m-HfO2(-111) fluorinated to 18.3 F per nm², reaction Hf* + 4 F* + 3 Zn(C2H5)2(g) → Hf vacancy + HfF(C2H5)3(g) + 3 ZnF(C2H5)(g) at a top Hf atom (originally bonded to 6 F; already out on the surface, 6.3 Å from its lattice site), in a rebuilt form of the surface, 1.31 nm² cell; r²SCAN+rVV10 (remark: this method missed its lab check on which materials etch; the surface has many rebuilt forms, and lower ones may exist; the surface is metastable, as it has a lower form); overall reaction energy, normalised to the number of atoms removed 6.11 eV